| Crystal | Symmetry | Case | Functional | Calculated electronic gap between occupied and empty levels [eV] |
|---|---|---|---|---|
| SrGe<sub>2</sub> | R-3m | neutral Ge vacancy (VGe) (site 1 of 2), cell size N<sub>atoms</sub> = 24 | SG4 | 0.000 |